compound	case	theory	remark	Gibbs energy of the product complex relative to the separated reactants (25 °C) [kJ/mol]
Si–Si bond scission by aqueous OH⁻ in SiF3-Si(SiH3)2GeH3 (SiGe cluster model)	3 added explicit waters, c(etchant) = 1 mol/L, along the associative path	LC-ωPBE-D3(BJ)/SMD//B3LYP-D4	this method missed its lab check	-150.1